First-principles data

formula  symmetry  case  theory  remark  result
Sc2AlSi2  #127  cell and coordinates from the r²SCAN meta-GGA  PBEsol + Boltzmann transport with a constant mean free path  the same calculation in r2SCAN missed its lab check  weak-field ordinary Hall coefficient at 295 K with the magnetic field along the a axis 3.56 ×10⁻¹⁰ m³/C; ordinary weak-field Hall coefficient at 295 K with the field along the c axis (negative for electron-like carriers) -6.41 ×10⁻¹⁰ m³/C; orientationally averaged weak-field ordinary Hall coefficient at 295 K 0.238 ×10⁻¹⁰ m³/C
WP2  #36  relaxed using the r2SCAN functional, a the shortest axis and b the longest  LAK + Boltzmann transport with a constant mean free path  the same calculation in r2SCAN missed its lab check; a component's sign depends on the scattering that is assumed; so anisotropic that a polycrystal's value can lie far from the mean  weak-field ordinary Hall coefficient at 295 K with the magnetic field along the a axis -4.97 ×10⁻¹⁰ m³/C; ordinary low-field Hall coefficient RH for B ∥ b at 295 K (negative for electrons) 4.29 ×10⁻¹⁰ m³/C; ordinary weak-field Hall coefficient at 295 K with the field along the c axis (negative for electron-like carriers) -19.0 ×10⁻¹⁰ m³/C; orientationally averaged weak-field ordinary Hall coefficient at 295 K -6.57 ×10⁻¹⁰ m³/C
Heusler LuPd2In  Fm-3m  r2SCAN structure  r²SCAN + Boltzmann transport with a constant mean free path  this method missed its lab check; the mean Hall coefficient's sign depends on the scattering that is assumed  ordinary Hall effect (OHE) coefficient at 295 K (weak field, negative for electrons) 0.857 ×10⁻¹⁰ m³/C
Ba7Al13  #164  cell and coordinates from the r²SCAN meta-GGA  LAK + Boltzmann transport with a constant relaxation time  the same calculation in r2SCAN missed its lab check on Hall coefficients for a constant mean free path; a component's sign depends on the scattering that is assumed; so anisotropic that a polycrystal's value can lie far from the mean  weak-field ordinary Hall coefficient at 295 K with the magnetic field along the a axis 6.29 ×10⁻¹⁰ m³/C; ordinary weak-field Hall coefficient at 295 K with the field along the c axis (negative for electron-like carriers) -2.69 ×10⁻¹⁰ m³/C; orientationally averaged weak-field ordinary Hall coefficient at 295 K 3.30 ×10⁻¹⁰ m³/C